Calculated properties

| Formula | Space group | Theory | Result |
|---|---|---|---|
| CaZnAsH | P4/nmm | r²SCAN, averaged at 300 K | average hole effective mass 0.82 m₀ |
| GeIBr | F-43m | r²SCAN+rVV10, averaged at 300 K | average hole effective mass 2.127 m₀ |
| CuIn<sub>3</sub>S<sub>5</sub> | C222 | a calculation of effective masses (r²SCAN on HSE06+D3's structure, without spin-orbit coupling) | average hole effective mass 1.57 m₀; electron density-of-states effective mass 0.19 m₀; m*<sub>e</sub> along the lightest axis 0.20 m₀; maximum directional electron effective mass 0.22 m₀; splitting between the lowest and next conduction bands at the conduction band minimum 1.48 eV; hole density-of-states effective mass 3.96 m₀ |
| BaThBr<sub>6</sub> | Pmma | r²SCAN+rVV10, averaged at 300 K | average hole effective mass 3.92 m₀ |
| Cd<sub>2</sub>P<sub>2</sub>Se<sub>6</sub> | R-3 | a calculation of effective masses (r²SCAN on HSE06+D3's structure, without spin-orbit coupling) | average hole effective mass 1.05 m₀; electron density-of-states effective mass 0.29 m₀; m*<sub>e</sub> along the lightest axis 0.16 m₀; maximum directional electron effective mass 1.03 m₀; splitting between the lowest and next conduction bands at the conduction band minimum 0.91 eV; hole density-of-states effective mass 4.29 m₀ |
| Li<sub>5</sub>Al<sub>3</sub>Si<sub>2</sub>P<sub>2</sub> | P-4m2 | a calculation of effective masses (r²SCAN on HSE06's structure, without spin-orbit coupling) | average hole effective mass 0.39 m₀; electron density-of-states effective mass 0.36 m₀; m*<sub>e</sub> along the lightest axis 0.24 m₀; maximum directional electron effective mass 0.63 m₀; splitting between the lowest and next conduction bands at the conduction band minimum 0.07 eV; hole density-of-states effective mass 1.17 m₀ |
| double perovskite Ba<sub>2</sub>YBiO<sub>6</sub> | - | a calculation of effective masses (r²SCAN on HSE06's structure, without spin-orbit coupling) | average hole effective mass 2.18 m₀; electron density-of-states effective mass 1.10 m₀; m*<sub>e</sub> along the lightest axis 0.52 m₀; maximum directional electron effective mass 0.52 m₀; splitting between the lowest and next conduction bands at the conduction band minimum 3.80 eV; hole density-of-states effective mass 7.19 m₀ |
| wurtzite BP | P63mc | r²SCAN, averaged at 300 K | average hole effective mass 0.424 m₀ |
| K2NaCu3P2 | R-3m | r²SCAN, without spin-orbit coupling, averaged at 300 K | average hole effective mass 1.60 m₀ |
| CaLa2Te4 | I-42d | r²SCAN+rVV10, averaged at 300 K | average hole effective mass 0.73 m₀ |
| AgHgPS<sub>4</sub> | Pc | r²SCAN, averaged at 300 K | average hole effective mass 1.01 m₀ |
| Ba3Ag2Te4 | Cm | r²SCAN+rVV10, averaged at 300 K | average hole effective mass 1.26 m₀ |
| Li4ScTaN4 | P2/m | r²SCAN, averaged at 300 K | average hole effective mass 0.63 m₀ |
| Cs<sub>2</sub>Sn<sub>2</sub>O<sub>3</sub> | I4/mmm | r²SCAN+rVV10, averaged at 300 K | average hole effective mass 0.55 m₀ |
| ScOI | R-3m | r²SCAN, averaged at 300 K | average hole effective mass 0.66 m₀ |
| Ca<sub>2</sub>BiO<sub>2</sub>Br<sub>3</sub> | Cmcm | PBE+D3, averaged at 300 K | average hole effective mass 2.39 m₀ |